Calculated properties

amorphous In-Ga oxide (In:Ga = 1:5), Ga atom (bonded to 5 O; 3.95 Å from the defect) (the lower in coupling of 2 such) at an O vacancy holding one H (charge -1; as H on metal; the missing O was bonded to 3 Ga; nearest metals Ga at 1.8 Å, Ga at 1.8 Å, Ga at 2.6 Å, Ga at 3.4 Å and Ga at 3.5 Å) by LAK on r2SCAN geometries (remark: such values missed their lab check; a learned potential made the glass; metals trap two of the electrons, and in HSE06 such forms are almost never as stable as charge +1; includes a lasting rearrangement of the glass) => ⁷¹Ga quadrupolar coupling constant C_Q -13.8 MHz